RuIr$_2$ [P-3m1] was studied in optB88-vdW, where its density of states within about 0.2 eV of the Fermi energy equals 0.964 states/eV per atom and its average v$_F$ equals 6.194 10⁵ m/s.
Within LDA, Mg$_2$AuRh [Fm-3m] (in the unit cell of Mg$_2$AuAg) is found to have a density of states within about 0.2 eV of the Fermi energy of 0.507 states/eV per atom and an average v$_F$ of 6.044 10⁵ m/s.
Within r2SCAN, RuCoAl [Cmcm] ((001) in-plane biaxial strain of +1.6%) is found to have a density of states within about 0.2 eV of the Fermi energy of 0.602 states/eV per atom, a spin polarisation near the Fermi level of -43.84 %, a maximum atom-resolved spin moment of 2.136 Bohr magnetons, a total energy per atom referenced to zero strain of 7.214 meV/atom and a direction-averaged in-plane stress σ$_{ip}$ (positive for tension) of 5.604 GPa.
Within LDA, Hf2Ge [I4/mcm] (+1% uniaxial strain along [110], other dimensions held) is found to have a density of states within about 0.2 eV of the Fermi energy of 0.394 states/eV per atom, a total energy per atom referenced to zero strain of 1.471 meV/atom and a σ$_{uniaxial}$ (tensile > 0) of 2.595 GPa.
BaInGa3 [I-4m2] (+3% biaxial strain in the (001) plane, other dimensions held) was studied in r2SCAN, where its density of states within about 0.2 eV of the Fermi energy equals 0.270 states/eV per atom, its total energy per atom referenced to zero strain equals 13.50 meV/atom and its direction-averaged in-plane stress σ$_{ip}$ (positive for tension) equals 2.735 GPa.
LaOsSi$_3$ [I4mm] ((001) in-plane biaxial strain of -1%) was studied in r2SCAN, where its density of states within about 0.2 eV of the Fermi energy equals 0.352 states/eV per atom, its total energy per atom referenced to zero strain equals 2.477 meV/atom and its direction-averaged in-plane stress σ$_{ip}$ (positive for tension) equals -2.244 GPa.
Within SG4, Hf$_2$RuN$_3$ [Immm] is found to have a density of states within about 0.2 eV of the Fermi energy of 0.232 states/eV per atom.
SnTiGe₂Te₂ [P4mm, tetragonal] (uniaxial strain ∥ [001]: +2.4%, transverse dimensions constant) was studied in WC, where its density of states within about 0.2 eV of the Fermi energy equals 0.457 states/eV per atom.